DFT results

[HISS] bixbyite indium oxide, selenium incorporated on the oxygen sublattice (Se_{O}), total magnetic moment 1 μB for q = +3 and 0 μB for q = +2, metastable configuration at q = +3 (remark: it has rearranged away from the named sites; one charge is never the lowest (negative U); the host also self-traps holes; such values missed their lab check): vertical absorption energy for exciting a valence band electron to the defect at charge +3 = 1.31 eV
[DD-r2SCAN] zinc blende gallium antimonide, oxygen incorporated on the antimony sublattice (O_{Sb}), total magnetic moment 1 μB for q = 0 and 0 μB for q = -1, metastable configuration at q = -1 (remark: one charge is never the lowest (negative U); such values missed their lab check): vertical photoionization energy for electron emission from charge state -1 = 0.50 eV, vertical photoluminescence energy for hole capture at charge -1 = 0.20 eV
[HISS] β-Ga2O3 (C2/m), Re on Ga's site, on the Ga site with 6 O neighbours at a mean 2.00 Å, net spin 0 μB at charge +4 and 1 μB at charge +3, in a metastable form at charge +4 (remark: the host also self-traps holes; such values missed their lab check): vertical absorption energy for exciting a valence band electron to the defect at charge +4 = 2.05 eV
[HISS] hexagonal lanthanum oxide, carbon incorporated on the lanthanum sublattice (C_{La}), total magnetic moment 2 μB for q = -3 and 1 μB for q = -4 (remark: the same atoms are lower as another defect; such values missed their lab check): vertical photoionization energy for electron emission from charge state -4 = 2.03 eV
[r2SCAN] HZO (HfZrO4) (#7), hydrogen-tantalum pair (H_{i}–Ta_{Hf}), total magnetic moment 1 μB for q = -1 and 0 μB for q = -2, metastable configuration at q = -1 (remark: such energies were too low in their lab check): vertical photoionization energy for electron emission from charge state -2 = 1.65 eV
[HISS] diamond cubic silicon, carbon-carbon pair (C_{Si}–C_{Si}), total magnetic moment 1 μB for q = -1 and 0 μB for q = -2 (remark: the pair isn't bound at some charges; such values missed their lab check): vertical photoionization energy for electron emission from charge state -2 = 0.37 eV, vertical photoluminescence energy for hole capture at charge -2 = 1.06 eV, vertical absorption energy for exciting a valence band electron to the defect at charge -1 = 1.40 eV
[HISS] 4H-silicon carbide, scandium-oxygen pair (Sc_{Si}–O_{C}), hexagonal C site plus cubic (k) Si site, M(q = +1) = 0 μ_B, M(q = 0) = 1 μ_B (remark: such values missed their lab check): vertical photoionization energy for electron emission from charge state 0 = 2.14 eV, vertical photoluminescence energy for hole capture at charge 0 = 1.54 eV
[DD-r2SCAN] alpha-quartz silica (#154), sodium-germanium pair (Na_{i}–Ge_{Si}), total magnetic moment 0 μB for q = +1 and 1 μB for q = 0, metastable configuration at q = +1 (remark: one charge is never the lowest (negative U); such values missed their lab check): vertical photoionization energy for electron emission from charge state 0 = 6.17 eV, vertical photoluminescence energy for hole capture at charge 0 = 4.41 eV
[HSE06] cubic boron nitride, nitrogen-on-boron antisite (N_{B}), total magnetic moment 0 μB for q = 0 and 1 μB for q = -1 (remark: a lower electronic state was found; such energies were too low in their lab check): vertical photoionization energy for electron emission from charge state -1 = 3.07 eV, vertical photoluminescence energy for hole capture at charge -1 = 2.72 eV
[r2SCAN] wurtzite AlN (P63mc), Ca on Al's site next to interstitial H, net spin 0 μB at charge 0 and 1 μB at charge -1, in a metastable form at charge -1 (remark: one charge is never the lowest (negative U); such energies were too low in their lab check): vertical photoionization energy for electron emission from charge state -1 = 3.52 eV, vertical photoluminescence energy for hole capture at charge -1 = 1.38 eV
[r2SCAN] cubic Y2O3 (Ia-3), Co on Y's site, on the Y site with 6 O neighbours at a mean 2.28 Å, net spin 6 μB at charge +2 and 5 μB at charge +1, in a metastable form at charge +1 (remark: the same atoms are lower as another defect; the spin is unsure; one charge would lose its carrier to a band; the host also self-traps holes; such energies were too low in their lab check): vertical absorption energy for exciting a valence band electron to the defect at charge +2 = 0.90 eV
[HSE06] tetragonal strontium titanate (#140), gold incorporated on the titanium sublattice (Au_{Ti}), total magnetic moment 0 μB for q = +1 and 1 μB for q = 0 (remark: one charge is never the lowest (negative U); depends on the cell's size; may include a distortion of the host itself; such energies were too low in their lab check): vertical photoionization energy for electron emission from charge state 0 = 2.76 eV, vertical photoluminescence energy for hole capture at charge 0 = 0.59 eV, vertical absorption energy for exciting a valence band electron to the defect at charge +1 = 3.31 eV
[r2SCAN] β-Si3N4 (P63/m), O on N's site next to interstitial H, on the N site with 3 Si neighbours at a mean 1.73 Å, net spin 0 μB at charge +2 and 1 μB at charge +1 (remark: one charge is never the lowest (negative U); the pair isn't bound at some charges; such energies were too low in their lab check): vertical photoionization energy for electron emission from charge state +1 = 3.60 eV, vertical photoluminescence energy for hole capture at charge +1 = 1.39 eV
[r2SCAN] hexagonal gallium nitride, fluorine-lithium pair (F_{i}–Li_{Ga}), total magnetic moment 0 μB for q = -1 and 1 μB for q = -2 (remark: a lower electronic state was found; such energies were too low in their lab check): vertical photoionization energy for electron emission from charge state -2 = 2.30 eV, vertical photoluminescence energy for hole capture at charge -2 = 0.07 eV
[HSE06] diamond-cubic Ge (Fd-3m), Si on Ge's site next to interstitial H, net spin 0 μB at charge +1 and 1 μB at charge 0 (remark: one charge is never the lowest (negative U); such energies were too low in their lab check): vertical photoionization energy for electron emission from charge state 0 = 0.18 eV, vertical photoluminescence energy for hole capture at charge 0 = 0.62 eV
[HSE06] corundum (alumina), interstitial aluminum (Al_{i}), total magnetic moment 1 μB for q = 0 and 0 μB for q = -1, metastable configuration at q = 0 (remark: such energies were too low in their lab check): vertical photoionization energy for electron emission from charge state -1 = 2.38 eV, vertical photoluminescence energy for hole capture at charge -1 = 5.73 eV